Computed values

TaMo7 in P4/mmm was studied in SevenNet-0 (machine-learned potential), where its atomic volume equals 16.2 A^3/atom.
Ba2La4SO7 in R3m (+4.5% biaxial strain in the (0001) plane) was studied in hybrid DFT (HSE06), where its lowest Γ-point phonon frequency excluding acoustic modes (imaginary reported as negative) equals 52.74 cm^-1.
Within rev-vdW-DF2, B4PAsSb2 in Pmm2 (remark: doubtful: the gap is so narrow that the bands may be inverted) is found to have a CBM effective mass of 0.34 mₑ.
Within hybrid DFT (HSE06), Cd3SeSTe in C2221 is found to have a ΔE_f of -0.69 eV per atom.
Ag2CuAl4 in P4/mmm was studied in DFT-PBEsol, where its bulk modulus B equals 102 GPa.
Within DFT-PBEsol, Ni2PtAg3Bi6 in R-3 (+1% biaxial strain in the (0001) plane, other dimensions held) (remark: without LO-TO splitting) is found to have an ω_max(Γ) of 171 cm^-1.
Within MACE-MPA-0 (machine-learned potential), Co2Al2Si in P-3m1 (+2% uniaxial strain along [0001]) is found to have a lowest Γ-point phonon frequency excluding acoustic modes (imaginary reported as negative) of 188.6 cm^-1.
Within hybrid DFT (HSE06), AgAlO2 in P63/mmc is found to have a theoretical bandgap of 2.87 eV. Experimentally, AgAlO2 (β, cristobalite type) has a band gap of 2.95 eV.